Formula, Space group, System, Theory, Remark, Electron affinity χ [eV], lab value
monoclinic AsP, P21/m, "2D sheet, 3 layers", MS1, -, 4.26, -
(0 1 0) monoclinic Cu2SiS3 surface, -, 11.0 Å film, HSEsol, -, 4.54, -
(1 1 0) tetragonal zinc oxide surface, I4/m, 5.8 Å film, WC, -, 4.15, ZnO (P63mc): electron affinity = 4.4 eV
(0 1 0) orthorhombic CdCaBaPAs surface, Cmc21, 8.6 Å film, DFT (PBEsol), -, 1.79, -
(1 0 0) tetragonal Al2CuAgS4 surface, I-42m, 5.3 Å film, r²SCAN+D3(BJ)-ATM, -, 4.92, -
(0 0 1) calcium metagermanate perovskite surface, Pnma, 5.3 Å film, DFT (PBEsol), -, 2.56, -
(0 0 1) orthorhombic Bi2SSe2 surface, Pnma, 5.8 Å film, hybrid DFT (HSE06), -, 4.26, -
MgPbSnSe3, P3m1, "(11-20) surface, 4.1 Å film", revTPSS, -, 3.10, -
AgHgSI, P212121, "(010) surface, 11.3 Å film", DFT (LDA), -, 4.42, -
CsGdTe4, P4/nbm, "(100) surface, 10.2 Å film", DFT (PBEsol), -, 3.77, -
trigonal cobalt(III) chloride, P-31m, "2D sheet, 2 layers", rVV10, -, 5.67, -
monoclinic ordered In0.625Ga0.375Te0.25Se0.75, Cm, "2D sheet, 2 layers", r²SCAN+D3(BJ), doubtful, 4.18, -
(1 0 0) orthorhombic BiSrLi surface, Pnma, 16.2 Å film, r²SCAN+D4, -, 3.00, -
WMo2Se4Te2, -, sheet, revTPSS, doubtful, 4.17, -
InAl4P5, I-4, "(100) surface, 4.4 Å film", HISS, -, 4.63, -
potassium cuprate(III), -, "(100) surface slab, about 9 Å thick", DFT (PBEsol), -, 3.31, -
Cs3Bi2Cl9, P321, "(0001) surface, 9.4 Å film", DFT (r2SCAN), -, 2.98, -
(1 0 0) tetragonal Cs2SCl4Br2 surface, I4/mmm, 11.1 Å film, DFT (r2SCAN), -, 4.43, -
(1 0 0) tetragonal AuRb3I2 surface, I4/mmm, 7.6 Å film, WC, -, 1.81, -
(1 0 0) tetragonal YSrSe2F surface, P4/nmm, 8.1 Å film, DFT (r2SCAN), -, 3.66, -
KAuS3, C2/c, "(001) surface, 13.8 Å film", HISS, -, 2.47, -
KYO2, P63/mmc, "(11-20) surface, 5.1 Å film", r²SCAN+D3(BJ), -, 1.04, -
(1 0 0) tetragonal zinc diarsenide surface, P43212, 8.0 Å film, MS0, -, 4.26, -
(1 1 0) tetragonal MoHfO4 surface, I41/amd, 3.5 Å film, HISS, -, 2.09, -
MgV2O6, C2/c, "(001) surface, 5.4 Å film", PBEsol+U, -, 4.28, -
(11-20) rhombohedral Al2Ga3N2As3 surface, R3m, 7.3 Å film, DFT (LDA), -, 4.07, -
(1 0 0) tetragonal ordered In0.8Ga0.2As0.4Sb0.6 surface, I-4m2, 6.7 Å film, hybrid DFT (HSE06), -, 4.31, -
Ba2Nb2O7, C2/m, "(110) surface, 12.4 Å film", DFT (r2SCAN), -, 1.69, -
(1 1 0) tetragonal PdRb2H2 surface, I4/mmm, 9.0 Å film, optPBE-vdW, -, 2.08, -
(0 0 1) orthorhombic PbCaBa surface, Pnma, 9.6 Å film, DFT (PBEsol), -, 2.35, -
(11-20) rhombohedral ordered Cd0.25Zn0.75S surface, R3m, 5.8 Å film, hybrid DFT (HSE06), -, 3.36, -
(1 0 0) tetragonal cerium disulfide surface, P4/nmm, 8.0 Å film, DFT (PBEsol), -, 6.06, -